First-principles data

Crystal; Space group; System; Theory; Remark; Result
NH3 adsorbed on N-precovered (5.9 nm⁻²) Si-terminated NbSi2(10-12); -; 1.53 nm² cell; optB88-vdW//rev-vdW-DF2; "the same calculation in rev-vdW-DF2 missed its lab check on clean surfaces; the surface itself rearranges; the layer rearranges into a lower form than its reference; an adsorbed state may be short-lived"; "adsorption energy (negative values indicate binding) -1.08 eV; adsorption energy penalty vs. the clean surface (positive = weaker binding) -0.19 eV"
H-covered diamond(111) at 1 monolayer (H : top C = 1:1); -; etch step (*C)3CH + HCl(g) → (*C)3CCl + H2(g) (HCl replacing H), 0.88 nm² cell; transition-state theory on RPBE//r2SCAN+rVV10; "r2SCAN+rVV10 missed its lab check on barriers; the saddle may be that of another motion"; "common logarithm of the rate in s⁻¹ per empty site for crossing the barrier from the gas at 1 Torr and 25 °C -40.3; common logarithm of the rate in s⁻¹ per empty site for crossing the barrier from the gas at 1 Torr and 250 °C -20.9; common logarithm of the rate in s⁻¹ per empty site for crossing the barrier from the gas at 1 Torr and 600 °C -10.3"
O interstitial near the m-HfO2(001)/a-SiO2 interface; -; 6.3 Å into the monoclinic HfO2 from interface 1, bonded to 3 Hf + 1 O at charge +2, bonded to 3 Hf at charge -2; TASK; "one site in one model; a metastable level in HSE06; the defect moves or rebonds away from this site; its depth differs with its charge; the same calculation in HSE06 missed its lab check"; E(-1/-2) − E_v, m-HfO2 1.29 eV
orthorhombic IrSi (iridium monosilicide); Pnma, No. 62; Cl hopping between interstitial positions; r2SCAN+rVV10 on rescaled r2SCAN geometries; "not checked against measurements; the small cell strains the interstitial, raising its energy; the small cell strains the saddle, raising its energy"; "activation barrier for 3D migration neglecting zero-point vibrational energy 1.30 eV; E_m for 3D diffusion (incl. r2SCAN ZPE) 1.28 eV"
rhenium cluster containing 6 atoms, supported on silver(111); -; lowest form found, unreacted with the surface; GGA-PBEsol; the same calculation in r2SCAN+rVV10 missed its lab check; "island binding energy per atom with respect to well-separated adatoms (> 0 if bound) 3.61 eV; formation energy per atom with respect to bulk metal 2.70 eV; cohesive energy per atom of the adsorbed cluster, including its bonding to the surface, vs. free atoms (positive = bound) 6.09 eV; E_4 + E_2 − E_N (adsorbed clusters, N the total number of atoms) 5.73 eV; E_3 + E_3 − E_N (adsorbed clusters, N the total number of atoms) 6.06 eV"
AlF3 (aluminum fluoride); -; recoiling F atom, α-AlF3 structure, bonded to 2 Al, 176-atom cell at 0 K, kicked along [0.86 0.14 -1 0.32], 29° from pointing at a bonded neighbour, on a line that passes 0.9 Å from the Al atom 1.6 Å ahead, one trajectory after a recoil of 29.7 eV; r2SCAN molecular dynamics; -; "displacement of the primary knock-on atom from its lattice site at 29.95 fs 2.80 Å; displacement of the primary knock-on atom from its lattice site at 46.52 fs 3.57 Å; displacement of the primary knock-on atom from its lattice site at 69.41 fs 3.71 Å; displacement of the primary knock-on atom from its lattice site at 101.11 fs 4.08 Å; displacement of the primary knock-on atom from its lattice site at 151.93 fs 4.47 Å; displacement of the primary knock-on atom from its lattice site at 226.25 fs 4.64 Å"
cleavage of adsorbed Si2H6 to adsorbed SiH3SiH2 plus adsorbed H on Ru/Si-terminated CsCl-type RuSi(110) precovered to 3.1 PF3 per nm²; -; 0.97 nm² cell; harmonic transition-state theory on optB88-vdW//rev-vdW-DF2; the same calculation in rev-vdW-DF2 missed its lab check on clean surfaces' barriers; base-10 logarithm of the reaction probability per incident gas molecule at 300 °C, if not blocked by the layer 0.0
4H-SiC; P63mc; As on Si's site next to P on C's site, on the hexagonal site of C and the quasi-cubic site of Si, net spin 0 μB at charge +2 and 1 μB at charge +1, in a metastable form at charge +2; r²SCAN; "the same atoms are lower as another defect; one charge is never the lowest (negative U); the pair isn't bound at some charges; from an extrapolated curve; such barriers missed their lab check, and real ones can be far lower"; "electron capture barrier E_b (classical, CCD, initial charge state q = +2) 0.00 eV; Marcus activation energy for electron capture by the defect in charge state +2 0.00 eV; activation barrier for capture of a hole at charge +1, Marcus model 0.89 eV"
adsorbate-free Ir(111); -; "band of the in-plane vibration of H bonded to three Ir (the higher in wavenumber of 2 such; one mode per cell) at the reacting site before the step NMe2* + H* → HNMe2 (earlier: HNMe2 dissociates at a bond to H), 1.0 nm² cell"; GGA-PBEsol; such values missed their lab check in r2SCAN+rVV10; vibrational frequency in the harmonic approximation 777 cm⁻¹
bare hexagonal La2O3(0001); -; band of the antisymmetric Mo-O stretch of O bonded to La and Mo (2 modes per cell) at the reacting site after the step MoO2Cl2 → MoO2Cl* + Cl*, 1.2 nm² cell; GGA-PBEsol; "not checked against measurements; the product may have lower forms; rough, from few k-points"; per-cell infrared absorption intensity summed over x and y in the surface plane 1300 km/mol
gaseous BMe3(OH2); -; name: aquatrimethylboron; binary-encounter-Bethe (BEB) theory on G0W0 levels//ωB97X-D3(BJ); not checked against measurements; position of the maximum in the electron ionisation cross-section 73 eV
monoclinic P21/c Hf0.5Zr0.5O2 co-doped with Sc (6.25%) and P (6.25%) on the cation sublattice; -; stress-free, one quasi-random Hf14Zr14Sc2P2O64 cell; r2SCAN+rVV10; -; "lattice angle β 99.0 °; cell volume per cation 34.90 Å³"